Computed values

According to HSE06 hybrid DFT, Na23AgSi12O36 in P1 has a V/N of 12.9 Å³/atom.
According to r2SCAN meta-GGA, Sc2Ir2O7 in Fd-3m has a max. atomic moment of 0.49 Bohr magnetons, a μ_0M_s of 0.19 T, an abs((N_↑ − N_↓)/(N_↑ + N_↓)) at E_F of 98 % and an E(lowest non-FM order) − E(FM) of 7 meV per magnetic atom.
According to r2SCAN meta-GGA, Sc4InGa in P-6m2 has a shear modulus G of 42 GPa and an E of 106 GPa.
At the RPBE level, KMo5Se2S8(001) surface in P-1 (slab: large) shows a hydrogen adsorption energy calculated with the RPBE functional of 0.00 eV, an OH adsorption energy (RPBE) of 1.19 eV and a ΔE_H* − ΔE_OH* from RPBE of -1.19 eV.
At the r2SCAN meta-GGA level, SrB2S4 in R-3 shows a formation energy from the elements of -1.09 eV per atom.
According to HSE06+D3, Li2CO3·H2O in C2/c has a theoretical direct band gap of 7.26 eV, a density of 1.90 g/cm3 and a formation energy with respect to competing phases of 23 meV/atom.
According to DFT (PBEsol), Y3PtC in Cmcm has a V/N of 20.9 Å³/atom.
According to r2SCAN meta-GGA, Nb3Cu2Bi2 in P4/mmm has a total magnetic moment per atom of 0.00 μ_B/atom.